[r2SCAN on HSE06 geometries] A-type La2O3, N replacing O adjacent to N replacing O (N_O–N_O), charge -1, spin 1/2, on the O site with 6 La at a mean 2.73 Å and the O site with 4 La at a mean 2.39 Å, about Cs symmetry, nucleus: N with 6 La at 2.73 to 2.79 Å, 1 O at 3.07 Å and 1 N at 3.12 Å, part of the defect and with the most spin (remark: this charge is never the stable one; in a test radical the isotropic part was over 25% off the all-electron value): isotropic ¹⁴N hyperfine coupling a = 36.7 MHz, axial ¹⁴N hyperfine coupling b (A∥ = a + 2b) = 34.7 MHz
[B3LYP-D4/C-PCM] second intermediate in the aqueous cleavage of the Ti-O bond of Ti(OSiH3)2(OH)-OSiH3 (a cluster model of a silicate of Ti) by HF2⁻, 3 further explicit waters, etchant at 1 mol/L, a path on which the metal first binds the new group; at this point: with the bond whole and a new group other than water on the metal: Ti-O distance (bond to the leaving group) = 1.850 Å
[TASK] O monovacancy close to the am-SiO2/beta-Ga2O3(-201) heterointerface, 1.0 Å into the β-Ga2O3 from interface 1, at a site bonded to 3 Ga + 1 Si (remark: one site in one model; not converged with the cell's size; the same calculation in HSE06 missed its lab check): transition level above valence band of β-Ga2O3 (+2/0) = 3.08 eV
[rev-vdW-DF2] Ru(cymene)(chd) adsorbed on Ru(10-15) precovered with 5.9 O per nm², 1.69 nm² cell, chd: 1,3-cyclohexadiene, cymene: p-cymene (remark: this method missed its lab check on clean surfaces; the layer rearranges into a higher form than its reference, and a lower one may exist; an adsorbate's ring lies on the surface, and has nearly left its metal; an adsorbed state may be short-lived; it may split as it lands; the search may have missed a lower arrangement of the layer): adsorption energy (negative if bound) = -3.21 eV, change in adsorption energy from the clean surface (positive if weaker) = 2.45 eV
[HSE06 on r2SCAN geometries] amorphous Ga-Zn oxide (Ga:Zn = 2:1), O atom (bonded to 3 Ga; 1.65 Å from the defect) at interstitial H (charge -1; as a hydroxyl; nearest metals Ga at 2.2 Å, Ga at 2.2 Å, Zn at 2.4 Å, Ga at 2.9 Å and Ga at 3.1 Å) (remark: such values missed their lab check; a learned potential made the glass; metals trap two of the electrons): quadrupole coupling C_Q of ¹⁷O = 4.54 MHz
[ωB97X-D3(BJ)] gas-phase protolysis Ir(Me-amd)(CO)2 + CH3OH → Ir(CH3O)(CO)2 + HMe-amd, HMe-amd: N,N'-dimethylacetamidine, Me-amd: N,N'-dimethylacetamidinate: Ir-O distance (new bond in the first product) = 1.88 Å, Ir-O Mayer bond order (new bond in the first product) = 0.92, Hirshfeld charge on the Ir in the first product = 0.15 e, H-N distance (new bond in the second product) = 1.00 Å, H-N Mayer bond order (new bond in the second product) = 0.97
[HSE06] monoclinic ZrO2 [P21/c], Te on O's site, charge -1, spin 1/2, on the O site with 3 Zr at a mean 2.09 Å, about C1 symmetry, nucleus: Zr with 6 O at 2.11 to 2.26 Å and 1 Te at 2.60 Å, with the most spin (remark: hardly checked against measurements for such a metal; the orbital term is left out, and may be large; the isotropic part lacks core polarization): axial ⁹¹Zr hyperfine coupling b (A∥ = a + 2b) = 11.4 MHz
[r²SCAN] GaN, P replacing N adjacent to the Ga self-interstitial (P_N–Ga_i), overall spin moment 0 μB when the defect charge is +3, 1 μB when it is +2, metastable arrangement when it is +3 (remark: one charge is never the lowest (negative U)): mass-weighted displacement ΔQ between the charge states (+3/+2) = 4.10 amu^½ Å, largest displacement of an atom between the charge states (+3/+2) = 0.31 Å
[PBEsol (partly with r2SCAN force constants) + T-matrix and Boltzmann transport] AlSb, Fe in an interstitial position (Fe_i), charge state 0, 2 unpaired spins, defect concentration 1e20 cm⁻³ (remark: the same calculation in r2SCAN missed its lab check; leaves out scattering by the defect's spin or reorientation): lattice thermal conductivity at 300 K (with only the defect's force-constant change, as if it had no mass) = 28.3 W/(m K)
[rev-vdW-DF2] acac dissociation from adsorbed Al(acac)(CH3) to Al(CH3)* + acac* on Al-terminated Ni2Al3(10-11), acac: acetylacetonate (remark: this method missed its lab check; the barrier may be too low, as DFT didn't follow the whole path; DFT didn't follow the whole path): activation barrier from the adsorbed reactant = 1.01 eV
[r2SCAN on r2SCAN+rVV10 geometries] Hf-substituted 2H-MoSe2 (P63/mmc, 4.17% of Mo replaced, N_Hf = 6.7×10²⁰ cm⁻³), layered bulk, neutral dopants in a periodic supercell, undoped r2SCAN+rVV10 lattice parameters, without SOC (remark: not checked against measurements): shift on doping of the lowest level into which the valence band edge splits = -0.546 eV, spectral weight of the lowest level into which the valence band edge splits = 11 %, shift on doping of the second-lowest level into which the valence band edge splits = 0.104 eV, spectral weight of the second-lowest level into which the valence band edge splits = 87 %
[RPBE on r2SCAN geometries] Ta4N3 [I4/mmm, tetragonal], Zn replacing Ta (Zn_Ta), NaCl-type lattice with ordered vacancies, most favourable of the nonequivalent sites (remark: not checked against measurements): solution energy (against bulk Zn and bulk Ta) = 1.62 eV
[rev-vdW-DF2] reaction ZrCp2Cl2* + Al(C2H5)3* → Al(C2H5)3Cl* + ZrCp2Cl* on Al-terminated D023-ZrAl3(110): Zr-Cl distance in the transition state (breaking bond) = 3.24 Å, Cl-Al distance in the transition state (forming bond) = 3.87 Å, magnitude of the transition state's imaginary frequency (rigid slab) = 83 cm-1, net Bader charge on the adsorbate in the transition state = -0.91 e, zero-point correction to the forward barrier = 0.00 eV
[LAK] hydrogen interstitial in an amorphous Al2O3 capacitor stack with Ru(0001) electrodes, 3.4 Å from the outermost electrode plane at interface 1, in a-Al2O3, 10.5×10¹³ cm⁻² (remark: one site in one model): number of Bader electrons that the electrode gains from the defect = 0.52, Bader charge of the H atom = 0.58 e
[r²SCAN] ferroelectric LiTaO3 [R3c, rhombohedral], Pt replacing Li (Pt_Li) (remark: the spin is unsure): unpaired electrons (charge +6) = 3, unpaired electrons (charge +5) = 2, unpaired electrons (charge +4) = 1, unpaired electrons (charge +3) = 0.0, unpaired electrons (charge +1) = 0.0, unpaired electrons (charge -1) = 0.0
[r²SCAN] zircon-type ZrSiO4, Pt interstitial migration, path: the lowest for long-range travel along one line, charge 0 (remark: not checked against measurements): migration barrier = 0.76 eV
[PBE0-D3(BJ)/SMD//B3LYP-D4] the aqueous cleavage of the Si-Cl bond of Si(SiH3)3-Cl (a cluster model of silicon after a halogen's etch) by acid hydrolysis with H3O⁺, 1 further explicit water, etchant at 1 mol/L, direct path with no adduct (remark: this method missed its lab check; a structure keeps a stray imaginary mode; with so few waters the separated reactants lie too high, so the etchant seems too reactive): Gibbs energy of the product complex relative to the separated reactants (25 °C) = 80.4 kJ/mol
[RPBE//r2SCAN+rVV10] GaAs(100) (2×2) with As-dimer termination, one H on each dimer, etch step *AsH + HI(g) → I (on 2 Ga) + *AsH-H (HI splitting its H-I bond), lateral cell area of 1.28 nm² (remark: not checked against measurements): adsorption energy before reaction (negative if bound) = 0.14 eV, reaction energy (from the separated reactants to the product) = -0.49 eV
[r²SCAN] ZnSe, Bi replacing Zn (Bi_Zn): distance from the Bi atom to its nearest neighbour, Se (charge 0) = 2.73 Å, displacement of the Bi atom from the lattice site (charge 0) = 0.81 Å
[PBE0-D3(BJ)//ωB97X-D3(BJ)] gas-phase dissociative ionization e⁻ + Cu(nacnac)(NCMe) → Cu(nacnac)⁺ + MeCN + 2 e⁻, NCMe: acetonitrile, nacnac: N,N'-dimethyl-2,4-pentanediiminato (remark: not checked against measurements): thermochemical threshold energy at 0 K = 7.60 eV
[r2SCAN on r2SCAN+rVV10 geometries] bare Pt(111), surface Pt atom (bonded to 9 Pt, and to W of the adsorbate; 0.3 Å above the adsorbate-free surface's top heavy atom) beside the adsorbed product of the step WF6 → WF5* + F*, coverage 0.94 per nm² (remark: the program warned about the relaxation's electronic state; the product may have lower forms): Bader charge of Pt (ground state) = -0.32 e, Bader charge of Pt (with the core hole, counting its charge) = -0.26 e
[PBEsol on HSE06 geometries] tetragonal SrTiO3, Os replacing Ti (Os_Ti), charge +1, spin 3/2, about C1 symmetry, nucleus: Os with 6 O at 1.93 to 1.96 Å, part of the defect and with the most spin (remark: transition-metal guests' couplings missed their lab check; some of the distortion may be the host's own; the orbital term is left out, and may be large; the isotropic part lacks core polarization): axial ¹⁸⁹Os hyperfine coupling b (A∥ = a + 2b) = 0.24 MHz
[optB88-vdW//rev-vdW-DF2] elementary step CH2OH* + * → CHOH* + H* on NiAl(100) with Al termination (remark: not checked against measurements): reaction energy (each species adsorbed separately) = 0.21 eV
[rev-vdW-DF2] reaction Ir(C2H4)2(Cp)* → Ir(C2H4)(Cp)* + C2H4* on Ir(111) precovered with 1.9 (Cp) per nm², simulation cell of 1.61 nm² in the surface plane (remark: this method missed its lab check on clean surfaces' barriers; the layer has a lower arrangement that the search missed; the barrier may be too high, as the path starts above the reactants' lowest state): activation barrier from the adsorbed reactant = 1.35 eV, energy of the transition state relative to the gas-phase reactant = 0.35 eV